Calculated properties

crystal  symmetry  functional  remark  wavenumber of the lowest-lying optical phonon at the Brillouin zone centre (negative if imaginary) [cm^-1]
MoSiC2  R3m  PBE  -  140.0
Ta2NbRu3  P4/mmm  SevenNet-l3i5 (machine-learned potential)  -  -83.85
FePt2Ni  Pmmm  MACE-MPA-0 (machine-learned potential)  -  82.02
Ru2GaP  P21  PBEsol  -  130.8
ScInSe3  P3m1  PET-OMat-S+D3(BJ) (machine-learned potential)  -  28.06
Ca2SbCl  P3m1  PET-OMAD-S (machine-learned potential)  -  74.14
TiSnS2Se2  C2/m  LDA  -  -37.56
PtPdGeSi  Pmc21  MACE-MPA-0 (machine-learned potential)  -  51.68
MgCd2PAs  P3m1  PBEsol  -  72.65
HfMoN2O2  C2/m  PBEsol  -  -161.2
Li4AgCl5  I4/mmm  PET-MAD-S 1.6 (machine-learned potential)  -  43.24
LaYSb2  R-3m  MACE-MPA-0 (machine-learned potential)  -  101.2
Sc5AlN6  C2/m  PET-OMAD-S (machine-learned potential)  -  165.6
PbSnSSe  R3m  PET-OMAD-S (machine-learned potential)  -  40.60
CoAu3Cu2Sn6  P-3m1  PBEsol  -  38.68
WGeSi  Cmcm  PBE  -  122.1
WMoN2  P3m1  LDA  -  94.69
RuNiAl3  I4mm  PBEsol  -  155.7
TiSiC2  P63mc  SevenNet-0 (machine-learned potential)  -  114.3
MnPd4Zn  P21/m  MACE-MPA-0 (machine-learned potential)  not the ground state  57.12
GeSi4C  Cm  PET-MAD-S 1.6 (machine-learned potential)  -  137.9
TiMoS4  Cm  LDA  -  146.0
CoCu2  P-3m1  MACE-MPA-0 (machine-learned potential)  -  94.82
ordered Zr0.5Ti0.5Si  Pmn21  PET-MAD-S 1.6 (machine-learned potential)  -  154.2
Bi5SbSeTe8  Cm  MACE-MPA-0+D3(BJ) (machine-learned potential)  -  35.92
ordered TiSi0.5Ge0.5  C2/m  PET-MAD-S 1.6 (machine-learned potential)  -  63.90
HfSiC2  R3m  PET-OMAD-S (machine-learned potential)  -  129.0
IrCoSi2  P21  MACE-MPA-0 (machine-learned potential)  -  94.13
Hf2TiC3  I4/mmm  SevenNet-0 (machine-learned potential)  -  112.0
ZrWC2  P-6m2  PBEsol  -  170.1
Hg2ZnSeTe2  Imm2  PET-MAD-S 1.6 (machine-learned potential)  -  19.76
NiCuSi  F-43m  PET-OMat-S (machine-learned potential)  -  219.2